Computed values

LaScO3 in P3m1 by GGA-PBE (remark: without LO-TO splitting) -> top optical phonon 566 cm-1